{"compound": "GaAl2Sb3", "space_group": "I-4m2, tetragonal", "system": "P = 1 GPa", "method": "PBEsol", "lowest optical phonon at the zone centre (negative if imaginary) [cm⁻¹]": 53.50, "mean lattice thermal conductivity at 300 K [W/(m K)]": 30.69, "lattice thermal conductivity across the c axis at 300 K [W/(m K)]": 31.97, "mean lattice thermal conductivity at 300 K with a single isotope of each element [W/(m K)]": 31.34}
{"compound": "ZrS2", "space_group": "R-3m, rhombohedral", "method": "PET-OMAD-S+D3(BJ) (machine-learned potential)", "lowest optical phonon at the zone centre (negative if imaginary) [cm⁻¹]": 27.79}
{"compound": "NiAu2CuSn2", "space_group": "Immm, orthorhombic", "system": "+2.25% [001] uniaxial strain, lateral dimensions fixed", "method": "r²SCAN", "lowest optical phonon at the zone centre (negative if imaginary) [cm⁻¹]": 44.22}
{"compound": "ordered Bi2Se0.5Te2.5", "space_group": "R-3m, rhombohedral", "system": "under uniaxial strain of -0.8% in the [1-100] direction", "method": "rVV10", "lowest optical phonon at the zone centre (negative if imaginary) [cm⁻¹]": 17.47}
{"compound": "wolframite-type ScTaO4", "space_group": "P2/c", "system": "-3% uniaxial strain along [010]", "method": "r²SCAN", "lowest optical phonon at the zone centre (negative if imaginary) [cm⁻¹]": 115.9, "mean electronic relative permittivity": 4.691, "long-wavelength refractive index (mean over directions)": 2.166}
{"compound": "MgSc2O", "space_group": "R-3m", "method": "HSE12s", "lowest optical phonon at the zone centre (negative if imaginary) [cm⁻¹]": 139.5}
{"compound": "Ga2Al3P2Bi3", "space_group": "R3m", "method": "PET-MAD-S 1.6 (machine-learned potential)", "lowest optical phonon at the zone centre (negative if imaginary) [cm⁻¹]": 29.42, "mean lattice thermal conductivity at 300 K [W/(m K)]": 12.07, "lattice thermal conductivity across the c axis at 300 K [W/(m K)]": 13.95, "lattice thermal conductivity along the c axis at 300 K [W/(m K)]": 8.320, "mean lattice thermal conductivity at 300 K with a single isotope of each element [W/(m K)]": 12.12}
{"compound": "Ga3Al2PAs4", "space_group": "R3m", "method": "PBEsol", "lowest optical phonon at the zone centre (negative if imaginary) [cm⁻¹]": 45.44}
{"compound": "BaSe2S", "space_group": "P-42_1m, tetragonal", "method": "PBEsol+D3", "lowest optical phonon at the zone centre (negative if imaginary) [cm⁻¹]": 62.65}
{"compound": "purple gold (AuAl2)", "method": "LDA", "lowest optical phonon at the zone centre (negative if imaginary) [cm⁻¹]": 233.8}
{"compound": "Ca6Sn2O", "space_group": "Fm-3m, cubic", "method": "SevenNet-l3i5 (machine-learned potential)", "lowest optical phonon at the zone centre (negative if imaginary) [cm⁻¹]": -30.64}
{"compound": "MgY2HfO6", "space_group": "R-3", "method": "PET-OMAD-S+D3(BJ) (machine-learned potential)", "lowest optical phonon at the zone centre (negative if imaginary) [cm⁻¹]": 121.7, "mean lattice thermal conductivity at 300 K [W/(m K)]": 2.939, "lattice thermal conductivity across the c axis at 300 K [W/(m K)]": 3.541, "lattice thermal conductivity along the c axis at 300 K [W/(m K)]": 1.736, "mean lattice thermal conductivity at 300 K with a single isotope of each element [W/(m K)]": 2.944}
{"compound": "Y2ZnGeN4", "space_group": "I-4, tetragonal", "method": "HSE06", "lowest optical phonon at the zone centre (negative if imaginary) [cm⁻¹]": 158.2}
{"compound": "ordered Mg0.25Cd0.75S", "space_group": "P-43m, cubic", "system": "(001) biaxial strain, ε = -2.4%", "method": "PBEsol", "lowest optical phonon at the zone centre (negative if imaginary) [cm⁻¹]": 50.30}
{"compound": "Ba3SnS4O", "space_group": "R3m, rhombohedral", "method": "r²SCAN", "lowest optical phonon at the zone centre (negative if imaginary) [cm⁻¹]": 43.43}
{"compound": "ordered AgGaSe0.5S0.5Te", "space_group": "C2, monoclinic", "method": "MACE-MPA-0 (machine-learned potential)", "lowest optical phonon at the zone centre (negative if imaginary) [cm⁻¹]": 24.66}
{"compound": "HgZnSSe", "space_group": "R3m", "system": "-1.5% biaxial strain in the (0001) plane, other dimensions held", "method": "r²SCAN", "lowest optical phonon at the zone centre (negative if imaginary) [cm⁻¹]": 15.40}
{"compound": "Ti3Mo2", "space_group": "R-3m, rhombohedral", "system": "(0001) biaxial strain, ε = +2%", "method": "PBEsol", "lowest optical phonon at the zone centre (negative if imaginary) [cm⁻¹]": 150.7}
{"compound": "ordered In0.5Ga0.25Al0.25P0.75Sb0.25", "space_group": "Cm, monoclinic", "method": "PET-OMAD-S (machine-learned potential)", "lowest optical phonon at the zone centre (negative if imaginary) [cm⁻¹]": 51.06}
{"compound": "Nb2Al", "space_group": "I4/mmm, tetragonal", "method": "PBEsol", "lowest optical phonon at the zone centre (negative if imaginary) [cm⁻¹]": 179.9}
{"compound": "Ga7P3As2Sb2", "space_group": "R3m, rhombohedral", "system": "+1.2% [11-20]/[0001] shear strain", "method": "PET-OMat-S (machine-learned potential)", "lowest optical phonon at the zone centre (negative if imaginary) [cm⁻¹]": 31.21}
{"compound": "LiGeP", "space_group": "R3m, rhombohedral", "method": "PET-OMAD-S (machine-learned potential)", "lowest optical phonon at the zone centre (negative if imaginary) [cm⁻¹]": -147.5}
{"compound": "Cs3PS3", "space_group": "R3m", "system": "+1.5% uniaxial strain along [1-100]", "method": "r²SCAN", "lowest optical phonon at the zone centre (negative if imaginary) [cm⁻¹]": 38.95, "mean electronic relative permittivity": 3.659, "long-wavelength refractive index (mean over directions)": 1.913}
{"compound": "BaAu2GaGe", "space_group": "I-4m2, tetragonal", "system": "(110) biaxial strain, ε = -0.75%", "method": "SevenNet-0 (machine-learned potential)", "lowest optical phonon at the zone centre (negative if imaginary) [cm⁻¹]": 45.23}
{"compound": "Fr2CdH4", "space_group": "I4/mmm, tetragonal", "system": "+1.8% [001]/[110] shear strain", "method": "r²SCAN", "lowest optical phonon at the zone centre (negative if imaginary) [cm⁻¹]": -139.2}
{"compound": "Sn3Ge8Pb", "space_group": "P3m1", "system": "-0.75% biaxial strain in the (11-20) plane", "method": "PBEsol", "lowest optical phonon at the zone centre (negative if imaginary) [cm⁻¹]": 23.42}
{"compound": "ordered BaS0.2Se0.8", "space_group": "Immm, orthorhombic", "method": "r²SCAN", "lowest optical phonon at the zone centre (negative if imaginary) [cm⁻¹]": 51.44, "mean electronic relative permittivity": 4.682, "long-wavelength refractive index (mean over directions)": 2.164}
{"compound": "CdB2SiO6", "space_group": "R-3, rhombohedral", "method": "SevenNet-0 (machine-learned potential)", "lowest optical phonon at the zone centre (negative if imaginary) [cm⁻¹]": 142.0}
{"compound": "α-CuGaO2", "system": "under uniaxial strain of -0.8% in the [0001] direction", "method": "r²SCAN", "lowest optical phonon at the zone centre (negative if imaginary) [cm⁻¹]": 132.8, "mean electronic relative permittivity": 5.450, "long-wavelength refractive index (mean over directions)": 2.335, "birefringence (extraordinary less ordinary index)": -0.315}
{"compound": "CaZnAgIn", "space_group": "F-43m, cubic", "method": "PET-OMAD-S (machine-learned potential)", "lowest optical phonon at the zone centre (negative if imaginary) [cm⁻¹]": 90.25}
{"compound": "ZnCd2SSe2", "space_group": "P3m1", "method": "PET-MAD-S 1.6 (machine-learned potential)", "lowest optical phonon at the zone centre (negative if imaginary) [cm⁻¹]": -29.36}
{"compound": "Nb2CrMn", "space_group": "Fm-3m, cubic", "system": "under uniaxial strain of +2% in the [001] direction", "method": "HISS", "lowest optical phonon at the zone centre (negative if imaginary) [cm⁻¹]": 225.9}